{"compound": "hafnium tin oxide (HfSnO₄)", "space_group": "Cmmm, no. 65", "system": "+2% biaxial strain in the (001) plane", "method": "PBEsol", "cell volume per atom [Å3/atom]": 12.7}
{"compound": "Mg2ScAl3O8", "space_group": "R-3m", "method": "PBEsol", "CBM effective mass [m₀]": 0.44}